amorphous InGaZnO4, O atom (bonded to 2 In, 1 Ga and 1 Zn at 1.89 to 2.27 Å), defect-free, quenched sample 7 / LAK on r2SCAN geometries (remark: such values missed their lab check; a learned potential made the glass) / C_Q(¹⁷O): -1.56 MHz
amorphous Ga2O3, O atom (bonded to 3 Ga; 2.79 Å from the defect) at interstitial H (charge +1; as a hydroxyl; nearest metals Ga at 2.3 Å, Ga at 2.6 Å, Ga at 2.7 Å, Ga at 2.8 Å and Ga at 2.9 Å) / HSE06 on r2SCAN geometries (remark: such values missed their lab check; a learned potential made the glass; includes a lasting rearrangement of the glass) / C_Q(¹⁷O): 5.14 MHz
amorphous In-Zn oxide (In:Zn = 2:1), O atom (bonded to 3 In at 2.13 to 2.16 Å), defect-free, quenched sample 2 / r2SCAN (remark: such values missed their lab check; a learned potential made the glass) / C_Q(¹⁷O): 5.01 MHz / ηQ: 0.04
amorphous In-Ga-Zn oxide (In:Ga:Zn = 1:1:2), O atom (bonded to 2 In and 2 Ga; 2.79 Å from the defect) at an O vacancy (charge 0; the missing O was bonded to 1 Ga and 3 Zn; nearest metals Ga at 1.4 Å, Zn at 1.7 Å, Zn at 2.0 Å, Zn at 2.2 Å and In at 2.9 Å) / r2SCAN (remark: such values missed their lab check; a learned potential made the glass) / C_Q(¹⁷O): -1.35 MHz / ηQ: 0.42
amorphous phase of In-Ga-Zn-O with 1:2:1 cation stoichiometry, O atom (bonded to 1 In, 1 Ga and 1 Zn at 1.79 to 2.15 Å), quenched sample no. 2, free of defects / HSE06 on r2SCAN geometries (remark: such values missed their lab check; a learned potential made the glass) / C_Q(¹⁷O): 5.83 MHz
amorphous In-Ga-Zn oxide (In:Ga:Zn = 1:1:4), O atom (bonded to 2 Ga and 1 Zn; 2.61 Å from the defect) at interstitial H (charge -1; as H on metal; nearest metals Ga at 1.6 Å, Zn at 2.6 Å, Zn at 2.9 Å, Zn at 3.0 Å and Zn at 3.0 Å) / LAK on r2SCAN geometries (remark: such values missed their lab check; a learned potential made the glass; usually not the lowest form at this charge) / C_Q(¹⁷O): 5.64 MHz
amorphous ternary oxide containing indium and zinc in a mole ratio of 1 to 2, O atom (bonded to 3 In and 1 Zn at 1.95 to 2.26 Å), quenched sample no. 1, free of defects / r2SCAN (remark: such values missed their lab check; a learned potential made the glass) / C_Q(¹⁷O): 2.43 MHz / ηQ: 0.58
amorphous phase of In-Ga-Zn-O with 10:1:1 cation stoichiometry, O atom (bonded to 4 In; 3.49 Å from the defect) at an O vacancy (charge 0; the missing O was bonded to 3 In; nearest metals In at 1.5 Å, In at 1.9 Å, In at 2.6 Å, In at 3.0 Å and In at 3.5 Å) / LAK on r2SCAN geometries (remark: such values missed their lab check; a learned potential made the glass) / C_Q(¹⁷O): 2.22 MHz
amorphous phase of In-Ga-Zn-O with 4:2:3 cation stoichiometry, O atom (neighbours Ga at 1.93 Å (which has 3 O), Ga at 1.96 Å (4 O), Zn at 1.99 Å (4 O), In at 2.26 Å (5 O); 2.81 Å from the defect) at an O vacancy holding one H (charge +1; as H on metal; the missing O was bonded to 1 In, 1 Ga and 2 Zn; nearest metals Ga at 1.7 Å, Zn at 2.1 Å, In at 2.5 Å, Zn at 2.8 Å and Zn at 3.5 Å) / LAK on r2SCAN geometries (remark: such values missed their lab check; a learned potential made the glass) / C_Q(¹⁷O): 3.86 MHz / ηQ: 0.71